Simulation summary

Compound; Space group; Theory; Incompressibility [GPa]
Hg3K2Ge2S8; Aea2; r2SCAN+rVV10; 24
Y5Ru4Cu; P4/mmm; DFT (r2SCAN); 105
Ba3Ga2; Cmmm; DFT (r2SCAN); 18
Ca2MgCu2; Immm; DFT (r2SCAN); 42
ScIn2; Cmmm; DFT (r2SCAN); 68
α-VIr; Cmmm; DFT (r2SCAN); 280
Mg2Si2As3P; C2; DFT (r2SCAN); 69
Ni2Nb3Si; Fd-3m; DFT (r2SCAN); 199
Rh3Te4; C2/m; DFT (r2SCAN); 91
Ag2Al7; P-31m; DFT (r2SCAN); 96
Rh3HfSc2; Cmmm; DFT (r2SCAN); 154
Ti2S; Pnnm; DFT (r2SCAN); 157
Ce2Si2O7; P21/c; r2SCAN+U; 87
Au2CuSc; Pmmn; DFT (r2SCAN); 130
Zr4O; R-3; DFT (r2SCAN); 127
Al2Ir2Co2MnTi; P-4m2; DFT (r2SCAN); 207
AuPd6Fe2; C2/m; DFT (r2SCAN); 179
C16H12MnN2O4; P-1; r2SCAN+rVV10; 28
ZrNiAl3; Pnma; DFT (r2SCAN); 126
Zn5Rh6Mo; Cmmm; DFT (r2SCAN); 208
Au2AgMgSr; I-4m2; DFT (r2SCAN); 65
Ca4As2Te; Fd-3m; r2SCAN+rVV10; 36
Al2Au4Mg; P6_3/mmc; DFT (r2SCAN); 124
AlNiCoZr; F-43m; DFT (r2SCAN); 158